compound	system	theory	remark	adsorption energy (negative if bound) [eV]
N2O on an a-SiO2 surface with an OH density of 4.1 nm⁻²	coverage 0.69 per nm², intact	HSE06-D3//r²SCAN+rVV10	the same calculation in r2SCAN+rVV10 missed its lab check; one small patch, and a learned potential made the glass; the surface is metastable, as it has a lower form	-0.38